Calculated properties

monoclinic Ti2W3(1 0 0) surface (C2/m) (film thickness 6.4 Å) was studied in PET-OMAD-S (machine-learned potential), where its surface energy equals 3.4 J/m².